First-principles data

With r²SCAN with HSE06 band edges, we obtain for LaSb3O9 [Cmcm] (remark: only lower bounds) an n-type doping limit (E_CBM − EF) of -0.34 eV.
Calculations on the Zr–Ta complex (ZrHf–TaHf) in o-hafnium(IV) oxide [Pca21] with HSE06 yield a metastable (1-/2-) charge transition level above the VBM of 5.31 eV, a metastable (1-/2-) charge transition level below the CBM of 0.78 eV, a metastable (2-/3-) charge transition level above the VBM of 5.23 eV and a metastable (2-/3-) charge transition level below the CBM of 0.86 eV.
Calculations on Pb incorporated on the Bi sublattice (PbBi) in beta-bismuth sesquioxide with HSE06 yield a (1+/1-) charge transition level above the VBM of 1.11 eV and a (1+/1-) charge transition level below the CBM of 1.56 eV.
With HSE06, we obtain for the Sn–Sn complex (SnIn–SnGa) in indium gallium zinc oxide (InGaZnO4) [P2/m] (ordered alloy structure) a defect magnetic moment μ in the q = +2 state of 0 μB.
Calculations on the Mn–Mg complex (MnGa–MgGa) in hexagonal gallium mononitride with HSE06 yield a (1+/0) charge transition level above the VBM of 0.85 eV, a (1+/0) charge transition level below the CBM of 2.34 eV, a (0/1-) charge transition level above the VBM of 1.32 eV, a (0/1-) charge transition level below the CBM of 1.88 eV, a (1-/2-) charge transition level above the VBM of 2.27 eV and a (1-/2-) charge transition level below the CBM of 0.93 eV.
With r2SCAN, we obtain for the (100) facet of clinosafflorite (cobalt diarsenide) (top layer As, then Co) an out-of-plane displacement of outer arsenic atoms (positive away from the slab centre) of -0.19 Å.
With r²SCAN+rVV10, we obtain for 4Hc-tantalum(IV) selenide a DOS(EF) (with SOC) of 0.61 per eV per atom.
With r²SCAN+rVV10 with HSE06 band edges, we obtain for a Ga vacancy defect (VGa) in β-gallium monoselenide [P63/mmc] (remark: further charges may be stable) a (0/1-) charge transition level above the VBM of 0.06 eV, a (0/1-) charge transition level below the CBM of 1.82 eV, a (1-/2-) charge transition level above the VBM of 1.67 eV, a (1-/2-) charge transition level below the CBM of 0.21 eV, a (2-/3-) charge transition level above the VBM of 1.70 eV and a (2-/3-) charge transition level below the CBM of 0.18 eV.
With r2SCAN, we obtain for LaNiPdSi2(101) surface [I-4m2] (top layer a half-occupied layer of La, then Ni and, on the other side, top layer a half-occupied layer of La, then Pd) a surface energy γ̄ (mean of top and bottom surfaces) of 1.49 J/m² and a directionally averaged mean tensile surface stress f of 1.4 N/m.
Calculations on Sc4GeSe3(100) surface [I4/mmm] (top layer Sc4GeSe3, then Sc4GeSe3) with r2SCAN yield a work function Φ of 3.23 eV.
Calculations on a randomly substituted solid solution of Ta0.25Hf0.75Al3 [I4/mmm] with r2SCAN yield a mixing energy per atom (ΔE_mix) of 1.0 meV/atom, an interaction parameter Ω of 0.021 eV per shared site, a density of 6.48 g/cm³ and a relative volume deviation from Vegard's law of -0.1 %.
Calculations on Ga at infinite dilution in CoNi3Si4 [P21/m] with r2SCAN (remark: it replaces Si; with a chemical potential of -0.31 eV for the replaced atom) yield a heat of solution with respect to the pure elemental solute of -0.01 eV.